Simulation summary

When Ta3Nb2W in Cmmm, no. 65 is calculated with HSEsol, the density of states N(E) averaged over approximately EF ± 0.4 eV is 0.955 states/eV per atom, the Γ-point frequency of the computational cell's topmost phonon branch is 210.0 cm-1 and the mixing energy relative to Nb5W and Ta5W in the Cmmm structure is -2.304 meV per atom.